First-principles data

Q: What does r2SCAN give for CsK2Mg3H9 (space group R-3m)?
A: The electron density-of-states effective mass is 0.43 mₑ, the CB effective density of states at 300 K is 7e+18 per cm³, the ΔE to next CB is 1.62 eV, the m$_h$ is 1.1 mₑ, the hole density-of-states effective mass is 2.4 mₑ and the valence-band effective DOS at 300 K is 9.4e+19 per cm³.